Formula, System, Method, Remark, Desorption energy of the etch product [eV]
"α-AlF3(01-12), six-coordinated site", "reaction AlCl2* + F* → Al vacancy + AlFCl2(g) at a top Al atom (originally bonded to 6 F), simulation cell with a 1.92 nm² cross-section parallel to the surface", RPBE//r2SCAN+rVV10, not checked against measurements; a state may be metastable, 2.14
"fluorinated monoclinic ZrO2(-111), with 18.0 F per nm²", "reaction Zr(CF3COO)* + 3 F* → Zr vacancy + ZrF3(CF3COO)(g) at a top Zr atom (originally bonded to 6 F; already out on the surface, 6.4 Å from its lattice site), in a rebuilt form of the surface, 1.33 nm² cell", RPBE//r2SCAN+rVV10, "not checked against measurements; a state may be metastable; the surface has many rebuilt forms, and lower ones may exist; the surface is metastable, as it has a lower form", 0.50